- ZnZr2HfP (No. 36): PET-OMAD-S (machine-learned potential) E_form -0.69 eV atom⁻¹
- NiI3 (No. 148), two-dimensional crystal, 1L: rVV10 total magnetic moment per atom 0.25 Bohr magnetons per atom
- Ti2NbIn (Cmcm): mBEEF electronic DOS in a window of about ±0.2 eV centered on the Fermi energy 0.987 states/eV per atom
- PdSeO3 (No. 12): HISS computed lowest direct bandgap 3.596 eV
- Zn2Cd4S3Te3 (No. 8): r²SCAN direction-averaged hole mass mh (harmonic mean) 0.275 m0
- (10-10) In2S surface (No. 157), 17.1 Å slab: HSE06 computed bandgap energy 0.31 eV
- W2HfO8 (No. 164), Ta-for-W substitution (Ta_W), 1 of 6 replaced: PBEsol total spin magnetic moment of the cell 1 Bohr magnetons, highest spin moment of any atom 0.479 Bohr magnetons
- (0001) SnCa3 surface (No. 176), 11.0 Å slab: vdW-DF3-opt1 electronic DOS in a window of about ±0.2 eV centered on the Fermi energy 0.711 states/eV per atom
- Zr2BiAs (P63/mmc): r²SCAN a-axis length 3.967 Å, length of lattice vector c 13.58 Å
- Sc4ZrPd5 (P4/mmm), (110) surface, 9.1 Å film: BLYP WF 2.78 eV
- Y5Ir2Sb (Fmmm), neutral Sb vacancy, 32-atom cell: BEEF-vdW electronic DOS in a window of about ±0.4 eV centered on the Fermi energy 0.900 states/eV per atom
- GaCdAgTe2Se (No. 9): PBEsol (remark: doubtful: the gap is so narrow that the bands may be crossed or inverted) computed bandgap energy 0.10 eV